free-standing rutile (P42/mnm) TiO2(110) slab with 6 cation layers, 2×1 cell, bare, doped with 2 Sc for Ti and 1 O vacancy per 38 Å² cell, dopants in the middle layers by r2SCAN+rVV10 (remark: not checked against measurements) => mean change on doping in the bond vectors of cation layer 1 (counted from the surface, mean of both faces) 0.03 Å, mean change on doping in the bond vectors of cation layer 2 (counted from the surface, mean of both faces) 0.06 Å, mean change on doping in the bond vectors of cation layer 3 (counted from the surface, mean of both faces) 0.32 Å
free-standing rutile (P42/mnm) TiO2(110) slab with 6 cation layers, 2×1 cell, bare, doped with 1 Sr for Ti and 1 O vacancy per 38 Å² cell, dopants in the second cation layer by r2SCAN+rVV10 (remark: not checked against measurements) => mean change on doping in the bond vectors of cation layer 1 (counted from the face near the dopants) 0.16 Å, mean change on doping in the bond vectors of cation layer 2 (counted from the face near the dopants) 1.05 Å, mean change on doping in the bond vectors of cation layer 3 (counted from the face near the dopants) 0.22 Å, mean change on doping in the bond vectors of cation layer 4 (counted from the face near the dopants) 0.10 Å, mean change on doping in the bond vectors of cation layer 5 (counted from the face near the dopants) 0.03 Å, mean change on doping in the bond vectors of cation layer 6 (counted from the face near the dopants) 0.01 Å
freestanding HfO2 membrane with (101) faces and 6 cation layers, derived from the tetragonal P42/nmc polymorph, indexed on a 3.6 × 3.6 × 5.2 Å cell, bare, doped with 1 La for Hf and 1 F for O per 45 Å² cell, dopants in the middle layers by r2SCAN+rVV10 (remark: not checked against measurements; the doped film is only metastable) => mean change on doping in the bond vectors of cation layer 1 (counted from the surface, mean of both faces) 0.20 Å, mean change on doping in the bond vectors of cation layer 2 (counted from the surface, mean of both faces) 0.20 Å, mean change on doping in the bond vectors of cation layer 3 (counted from the surface, mean of both faces) 0.21 Å
antipolar Pbca ZrO2 (001) slab in vacuum (6 cation layers), indexed on a 10.1 × 5.3 × 5.1 Å cell, bare, doped with 2 La for Zr and 1 O vacancy per 53 Å² cell, dopants in the second cation layer by r2SCAN+rVV10 (remark: not checked against measurements) => mean change on doping in the bond vectors of cation layer 1 (counted from the face near the dopants) 0.96 Å, mean change on doping in the bond vectors of cation layer 2 (counted from the face near the dopants) 0.96 Å, mean change on doping in the bond vectors of cation layer 3 (counted from the face near the dopants) 0.37 Å, mean change on doping in the bond vectors of cation layer 4 (counted from the face near the dopants) 0.05 Å, mean change on doping in the bond vectors of cation layer 5 (counted from the face near the dopants) 0.02 Å, mean change on doping in the bond vectors of cation layer 6 (counted from the face near the dopants) 0.01 Å